First-principles data

1. W_Al substitution at the Σ3 (111)[1-10] STGB in CsCl-type NiAl, 1.76 at/nm² of solute: DFT-r2SCAN (remark: not checked against measurements) ΔE<sub>seg</sub>, most stable site, referenced to the like site in bulk NiAl (negative for binding) -0.71 eV